First-principles data

| crystal | space group | system | theory | remark | result |
|---|---|---|---|---|---|
| a-SiO2 (4.1 OH/nm²) | - | reaction O-H* + Mo(cht)(CO)3 → O-Mo(CO)3(cht·H)* (Mo(cht)(CO)3 = tricarbonyl(cycloheptatriene)molybdenum) at a full inhibitor layer of trimethoxy(propyl)silane (bound by Si(nPr)(OMe)3 + H* → SiC5H13O2* + CH4O; 2.8 per nm²), less one molecule per cell,, A = 1.45 nm² per cell | ωB97M-V//r2SCAN+rVV10 | not checked against measurements; one patch of a glass that a learned potential made; the slab has a lower form | E(adsorbed products) − E(separated reactants) -0.66 eV |
| rhombohedral indium gallium zinc oxide | R3m | substitutional Li impurity at the Zn site, ordered cell, q = -1, no phonon-electron scattering, n_def = 1e20 cm⁻³, isotropic average | r2SCAN + T-matrix and Boltzmann transport | this method missed its lab check on dopants that give free carriers; the defect's scattering is probably a little low; the real, disordered material conducts heat much less well | κ_ph at T = 200 K 37.2 W m⁻¹ K⁻¹; κ_ph at T = 400 K 15.9 W m⁻¹ K⁻¹; κ_ph at T = 600 K 10.3 W m⁻¹ K⁻¹ |
| Al at the (11-21)[1-100] symmetric tilt grain boundary in hcp Ru | - | occupying Ru lattice sites, 4.77 solutes per nm² | r2SCAN + Landauer transport | this method missed its lab check on pure metals' clean boundaries; the solute changed the boundary's structure; may not be converged | solute-induced increase in specific grain boundary resistance 0.262 fΩ m²; area-specific resistance 0.658 fΩ m²; mean reflection coefficient for electrons 50.8 %; ballistic Landauer conductance per unit area 0.7726 ×10¹⁵ S/m² |
| the reaction MoO2I2* + BH2* → MoO2I* + BH2I* on Mo(321) | - | - | rev-vdW-DF2 | this method missed its lab check; only an estimate, as no saddle converged | energy barrier measured from the isolated adsorbed reactants 1.54 eV |
| elementary step Al(C2H5)2* + TaF5* → Al(C2H5)2F* + TaF4* on Al-terminated Al3Ta(110) | - | - | r2SCAN+rVV10//rev-vdW-DF2 | this method puts whole depositions too far uphill | reaction energy relative to isolated adsorbed species, without coadsorbate interactions -0.82 eV |
| HfO2, polar orthorhombic phase (Pca21) | - | (001) thin film under +3% epitaxial strain, equal biaxial, single-domain, Cartesian 1 along the longest lattice vector, 3 along +P with fluorite as the zero of polarization | PBEsol | not checked against measurements | elastic stiffness coefficient c44 (Voigt notation) 83 GPa; elastic stiffness coefficient c55 (Voigt notation) 56 GPa; elastic stiffness coefficient c66 (Voigt notation) 95 GPa |
| gas-phase reaction Si(NMe2)4 + H2O → Si(NMe2)3(OH) + HNMe2 | - | - | transition-state theory on PBE0-D3(BJ) | not checked against measurements; the barrier from the reactants' complex may be much higher | log10 of the effective first-order rate constant in s⁻¹ for 100 Pa of coreactant at 200 °C -9.1; log10 of the effective first-order rate constant in s⁻¹ for 100 Pa of coreactant at 300 °C -7.1; log10 of the effective first-order rate constant in s⁻¹ for 100 Pa of coreactant at 400 °C -5.7 |
| H-passivated Si(100)-2×1 surface made up of H–Si–Si–H dimers | - | band of the C-C stretch of CH3 bonded to C (mixed with the wag of CH2 bonded to C and Si; one mode per cell) at the reacting site after the step Si-H* + Si(nPr)Cl3 → Si-Si(nPr)Cl2* + HCl, in-plane cell area of 1.2 nm² | PBEsol | not checked against measurements; the product may have lower forms; rough, from few k-points | per-cell infrared absorption intensity summed over x and y in the surface plane 3.3 km/mol |
| free-standing (111) slab of monoclinic (P21/c) ZrO2 with 2 cation layers | - | O → 2 F substitution, 4 per 49 Å² on each side | one-shot HSE06 on r2SCAN+rVV10 orbitals and geometries | this method missed its lab check; the k-mesh can miss a band edge | depth of the bulk valence band maximum below the average of the two surface vacuum levels 10.75 eV |